Q: What does HSE give for a nearest-neighbor Ti_Al–O_N pair in 2H-aluminum nitride (charge +1, spin 1/2, about Cs symmetry, nucleus: Al with 3 N at 1.85 to 1.88 Å and 1 O at 1.93 Å, 3.08 Å from the atom with the most spin) (remark: the isotropic part lacks core polarization)?
A: The principal ²⁷Al hyperfine coupling of smallest magnitude is 3.56 MHz, the intermediate-magnitude principal value of the ²⁷Al hyperfine tensor is 3.79 MHz and the largest-magnitude principal value of the ²⁷Al hyperfine tensor is 5.26 MHz.

Q: What does HSE give for a nearest-neighbor Si_Al–C_O pair in alpha-alumina (charge +1, spin 1, about C1 symmetry, nucleus: Al with 5 O at 1.81 to 1.99 Å and 1 C at 2.18 Å, 2.18 Å from the atom with the most spin) (remark: the isotropic part lacks core polarization)?
A: The principal ²⁷Al hyperfine coupling of smallest magnitude is 20.9 MHz, the intermediate-magnitude principal value of the ²⁷Al hyperfine tensor is 21.0 MHz and the largest-magnitude principal value of the ²⁷Al hyperfine tensor is 39.9 MHz.